{"compound": "SrIn4", "space_group": "I4/mmm, #139", "method": "r²SCAN", "solar absorptivity of a planar surface [%]": 36, "−Re(ε)/Im(ε) at a wavelength of 633 nm": 0.01, "reflectivity R(λ = 633 nm) [%]": 59, "visible light transmittance of a film 10 nm thick [%]": 14}
{"compound": "Li2AuSb", "space_group": "F-43m, #216", "method": "r2SCAN, for the best-conducting or the mean polarisation", "lowest plasmon energy for the most conductive or the average polarisation [eV]": 13.14}